Simulation summary

[transition-state theory on rev-vdW-DF2//r²SCAN+rVV10] OH-terminated amorphous SiO2 (4.1 OH nm⁻²), RuO4 adsorbed on a full inhibitor layer of trimethoxy(phenyl)silane (bound by SiPh(OMe)3 + H* → SiC8H11O2* + CH4O; 2.1 per nm²), 1.45 nm² cell, gas at 10 Pa (remark: not checked against measurements; one patch of a glass that a learned potential made; the slab has a lower form; with estimated vibrations): log10 of the fractional coverage of physisorbed or chemisorbed intact molecules in equilibrium with the gas at 250 °C, not counting reactions = -8.3
[transition-state theory on ωB97M-V//r²SCAN+rVV10] amorphous Si3N4 with 4.3 NH2 and 4.3 NH per nm², Mo(CO)6 adsorbed on a full inhibitor layer of pivalic acid (bound by tBuCOOH + NH2* → C5H9O2* + NH3; 3.4 per nm²), less one molecule per cell,, 1.16 nm² cell, gas at 10 Pa (remark: not checked against measurements; one patch of a glass that a learned potential made; the slab has a lower form; with estimated vibrations): log10 of the fractional coverage of physisorbed or chemisorbed intact molecules in equilibrium with the gas at 250 °C, not counting reactions = -7.0